DFT results

formula; space group; case; theory; remark; result; experiment
MgHf2Ga9; P4/mmm, #123; Ta_Hf, substitution level 1/8; r2SCAN+SOC; -; density of states N(E) averaged over approximately E_F ± 0.4 eV 0.369 states/eV per atom; -
ordered Cd0.8Zn0.2S; -; (010) film, film thickness ~10 Å, {110}-oriented with respect to the parent cubic axes, O in place of the outermost S; TASK; -; electron affinity (EA) 3.1 eV; -
(010) Y2IrSi surface; Amm2, #38; 6.2-Å-thick slab; HSE12; -; density of states N(E) averaged over approximately E_F ± 0.2 eV 0.482 states/eV per atom; -
hexagonal WSi2; P6222; -; r²SCAN; -; "lattice constant a 4.579 Å; cell length c 6.611 Å"; a = 4.614, c = 6.414 Å (hexagonal)
KAuCl2; P63/mmc, #194; -; PET-OMAD-S (machine-learned potential); -; formation energy from the elements -1.0 eV atom⁻¹; -
Ga2AlSb3; P63mc, #186; V_Ga× (site 2 of 2), 36 atoms/cell; r²SCAN; -; "avg. 1NN radial relaxation around the defect (+ outward, − inward) -0.273 Å; largest host-atom relaxation distance 0.287 Å"; -
(010) Cs2PbSn2Te4 surface; C2/m, #12; 6.6-Å-thick slab; r²SCAN; -; ionization potential (IP) 4.2 eV; -
ordered Hg0.5Zn0.5Se0.75Te0.25; P-4m2, #115; Zn_Se× (next to 4 Zn), 32-atom supercell, elemental reference states; HSE; doubtful: it includes the strain energy of another functional's geometry; formation energy 4.5 eV; -